We ran HSE06+D3(BJ) on HfSn3SSe7 (P3m1) and found that its calculated band gap is 1.05 eV.